{"formula": "rhombohedral BiFeO3", "sg": "R3c", "case": "+2.4% biaxial strain in the (0001) plane", "xc": "SevenNet-0 (machine-learned potential)", "strain energy per atom [meV per atom]": 10.11, "mean biaxial stress (tension positive) [GPa]": 5.211}